compound  space group  system  theory  remark  surface energy [J/m²]
Ru₂GeSn  P4/mmm  (110) slab, film 8.7 angstroms in thickness  r2SCAN  -  1.18
Hf₂PdAu₃  P4mm  (110) slab, film 7.4 angstroms in thickness  HSE06  doubtful: it includes the strain energy of another functional's geometry  1.51